Q: What does DFT-PBEsol give for P4SSc5 (space group I4/mmm)?
A: The softest optical mode frequency at q = 0 (negative if unstable) is 86.79 cm⁻¹.

Q: What does DFT (r2SCAN) give for Ta6Ti2Zr (space group C2/m)?
A: The mean atomic volume is 18.3 Å^3/atom.